DFT results

[HSE06] monoclinic Ag5 Sc1 in No. 12: DOS near E_F (about ±0.2 eV) = 0.392 states/eV per atom, Hill-averaged shear modulus G_H = 28.14 GPa, VRH-averaged elastic modulus E = 76.16 GPa, Poisson's ratio (Voigt–Reuss–Hill average) = 0.353, speed of sound (longitudinal, polycrystalline) = 3.742 km s⁻¹, polycrystalline transverse sound velocity = 1.784 km s⁻¹